CO* → C* + O* on mixed Ni/Si-terminated NiSi(111) with 8.6 CO/nm² preadsorbed, surface cell area 1.16 nm² by optB88-vdW//rev-vdW-DF2 (remark: not checked against measurements; the layer rearranges into a higher form than its reference, and a lower one may exist; the surface itself rearranges) => reaction energy (each species adsorbed separately) -1.28 eV
the reaction iPr-amd* → CH3CH(CH3)NC(CH2)NCH(CH3)CH3* + H* on Co/Si-terminated CoSi2(110), iPr-amd: N,N'-diisopropylacetamidinate by r2SCAN+rVV10//rev-vdW-DF2 (remark: not checked against measurements) => reaction energy (each species adsorbed separately) 0.19 eV
surface reaction NiCl2* → NiCl* + Cl* on nickel-terminated δ-Ni2Si(100) (axes b < a < c) precovered with 5.7 iodine atoms/nm², surface cell area 1.05 nm² by optB88-vdW//rev-vdW-DF2 (remark: this method puts whole depositions too far uphill; it may split as it lands) => reaction energy (each species adsorbed separately) -0.10 eV
Si0.5Ge0.5(100)-(2×1) with its dimer atoms each bearing one Cl, etch step H(g) → H (on its neighbour Si), with the surface's Ge-Si parted (the first reaction of H• near the Ge-Si dimer bond of (*Si)2(*SiCl)GeCl), near the site: one Si atom starts bonded to Cl at 2.04, Ge at 2.38, Ge at 2.39, Ge at 2.46 Å, 1.22 nm² cell by r2SCAN+rVV10 (remark: not checked against measurements; its electronic state is in doubt; one random arrangement of the alloy) => reaction energy (from the separated reactants to the product) -1.14 eV
α-cristobalite SiO2(101) with 4.9 single Si-OH groups per nm², reaction O-Sb(NMe2)2* + H2O → O-Sb(NMe2)(OH)* + HNMe2 (co-reactant's ligand exchange; following O-H* + Sb(NMe2)3 → O-Sb(NMe2)2* + HNMe2; the grafted Sb is bonded to one O of the surface), 1.63 nm² surface cell by rev-vdW-DF2//r2SCAN+rVV10 (remark: not checked against measurements; other bonds change too) => reaction energy (from the separated reactants to the separated products) -0.26 eV, reaction energy (from the separated reactants to the adsorbed products, before desorption) -0.68 eV, desorption energy of the gaseous product 0.42 eV
a-Hf2Si2O5N2, reaction Si-N + HCl → Si-Cl + H-N of one molecule with one Si-N bond, lowest among the bonds of this kind examined by r2SCAN on r2SCAN+rVV10 geometries (remark: the same calculation in r2SCAN+rVV10 missed its lab check on reaction energies; a learned potential made the glass; the search is unsure in glasses with a metal) => reaction energy (from the free gas and the empty glass, negative if favourable) -0.83 eV
the reaction AlH(dmap)* → AlH* + dmap* on Al/Cu-terminated η2-CuAl(001) (axes b < c < a), dmap: 1-dimethylamino-2-propoxide by r2SCAN+rVV10//rev-vdW-DF2 (remark: this method puts whole depositions too far uphill) => reaction energy (each species adsorbed separately) 0.62 eV
reaction AlH2(EtCp)* → AlH(EtCp)* + H* on Al-terminated Ni2Al3(10-11) by rev-vdW-DF2 (remark: this method puts whole depositions too far uphill; an adsorbate's ring lies on the surface, and has nearly left its metal) => reaction energy (each species adsorbed separately) 0.07 eV
hydrogenated a-SiC containing 42 atom % H (Si40C44H60 supercell), reaction Si-CH3 + HBr → Si-Br + CH4 of one molecule with one Si-CH3 bond, 1.89 Å bond (low-product choice), Si attacked with 4 C neighbours, leaving C with 3 H and 1 Si neighbours at 104°, 109° and 122° to the bond by rev-vdW-DF2 on r2SCAN+rVV10 geometries (remark: the same calculation in r2SCAN+rVV10 missed its lab check on reaction energies; the glass is a bond-switching model) => reaction energy (from the free gas and the empty glass, with the by-product removed to the gas, negative if favourable) -1.31 eV
reaction Hf(CH3)2(Cp)* → Hf(CH3)2* + (Cp)* on Si-terminated HfSi(210) (axes b < c < a) by RPBE//rev-vdW-DF2 (remark: this method puts whole depositions too far uphill) => reaction energy (each species adsorbed separately) 0.76 eV
Ru(PF3)* dissociation to Ru* + PF3* over Al/Ru-terminated RuAl(110) by RPBE//rev-vdW-DF2 (remark: this method puts whole depositions too far uphill) => reaction energy (each species adsorbed separately) -0.46 eV
4H-SiC(0001):H (1 H per top Si), etch step (*C)Si(OH)3 + H2O(g) + H2O(g) → *CH + H2O(g) + Si(OH)4(g) (H2O breaking the last Si-C back bond, with a second H2O as the proton's relay; once the site has reacted with 2 H2O), 0.98 nm² surface cell by HSE06-D3(BJ)//r2SCAN+rVV10 (remark: not checked against measurements; may include the relief of strain in an etched pit; on the hexagonally stacked one of this polytype's two terraces; other bonds change too) => reaction energy (from the separated reactants to the separated products) -2.64 eV, reaction energy (from the separated reactants to the adsorbed products, before desorption) -3.60 eV, desorption energy of both gaseous products 0.96 eV
chlorine loss from adsorbed SiCl3F (SiCl3F* → SiCl2F* + Cl*) on the Si/Ti-terminated C54-TiSi2(131) slab with bulk axes a < b < c by optB88-vdW//rev-vdW-DF2 (remark: not checked against measurements) => reaction energy (each species adsorbed separately) -2.42 eV
reaction Ta((CH3)3CN)(N(CH3)2)2(NH2)* → Ta((CH3)3CN)(HN(CH3)2)(N(CH3)2)(NH)* on N-terminated ε-TaN(10-11) by optB88-vdW//rev-vdW-DF2 (remark: this method puts whole depositions too far uphill) => reaction energy (each species adsorbed separately) 0.09 eV
the reaction RuCl4* → RuCl3* + Cl* on Ru/Si-terminated CsCl-type RuSi(110) precovered with 14.4 Si per nm², 0.97 nm² cell by RPBE//rev-vdW-DF2 (remark: this method puts whole depositions too far uphill; the surface itself rearranges; the layer rearranges into a higher form than its reference, and a lower one may exist; an adsorbed state may be short-lived) => reaction energy (each species adsorbed separately) -1.93 eV
reaction Ti(CH3)2(NH3)Cp2* → Ti(CH3)2Cp2* + NH3* on N/Ti-terminated TiN(100) by rev-vdW-DF2 (remark: this method puts whole depositions too far uphill) => reaction energy (each species adsorbed separately) -0.83 eV
organosilicate glass (SiCOH) with CH2 as a quarter of its bridges (modelled as Si32C16O48H32), reaction Si-C + H2S → Si-SH + H-C of one molecule with one Si-C bond, at one 1.85 Å bond picked as typical, with the attacked Si bonded to 2 O and 2 C, and the leaving C to 2 H and 2 Si at angles of 110°, 110° and 111° to the bond by r2SCAN+rVV10 (remark: this method missed its lab check on reaction energies; the glass is a bond-switching model) => reaction energy (from the free gas and the empty glass, negative if favourable) 0.35 eV
carbon-depositing step CC(O)O* → CO2* + C* on the (100) face of rhodium by RPBE//rev-vdW-DF2 (remark: not checked against measurements) => reaction energy (each species adsorbed separately) -0.54 eV
the reaction MoCl5* → MoCl4* + Cl* on Si-terminated Mo3Si(110) precovered with 8.9 Si per nm², 1.35 nm² cell by rev-vdW-DF2 (remark: this method puts whole depositions too far uphill; it may split as it lands) => reaction energy (each species adsorbed separately) -0.53 eV
bare ZnS(110) of the F4̄3m zinc-blende polymorph, etch step *SH + *SH → *S + H2S(g) (H2S forming from SH and a neighbouring SH; once the site has reacted with 2 HBr), 1.22 nm² surface cell by rev-vdW-DF2//r2SCAN+rVV10 (remark: not checked against measurements; other bonds change too; the initial surface may have a lower form) => reaction energy (to the separated products, at the best site found) 0.63 eV
CHCHCHCHC + O → CCHCHCHC + OH reaction with all species adsorbed on Pt(111) by r2SCAN+rVV10//rev-vdW-DF2 (remark: not checked against measurements) => reaction energy (each species adsorbed separately) 0.04 eV
amorphous Zr2Al2O7, reaction Al-O + H2 → Al-H + H-O of one molecule with one Al-O bond, at one 1.81 Å bond picked for a low transition state, with the attacked Al bonded to 5 O, and the leaving O to 1 Al and 2 Zr at angles of 101° and 125° to the bond by rev-vdW-DF2 on r2SCAN+rVV10 geometries (remark: the same calculation in r2SCAN+rVV10 missed its lab check on reaction energies; a learned potential made the glass; other bonds change too; the search is unsure in glasses with a metal; the attacked bond doesn't fully break) => reaction energy (from the free gas and the empty glass, negative if favourable) 1.07 eV
HCOOH* → CHOH* + O* on Ru(0001) with 0.6 p-cymene molecules per nm² preadsorbed, 1.59 nm² cell, cymene: p-cymene by rev-vdW-DF2 (remark: not checked against measurements; an adsorbed state may be short-lived) => reaction energy (each species adsorbed separately) -0.59 eV
H-covered 4H-SiC(0001), reaction Cl(g) + H* → HCl(g) (abstraction by a radical) at a surface Si atom, 0.98 nm² cell by HSE06-D3(BJ)//r2SCAN+rVV10 with a CCSD(T) cluster correction (remark: not checked against measurements) => reaction energy (from the separated reactants to the separated products) -0.42 eV, reaction energy (from the separated reactants to the adsorbed products, before desorption) -0.57 eV, desorption energy of the gaseous product 0.15 eV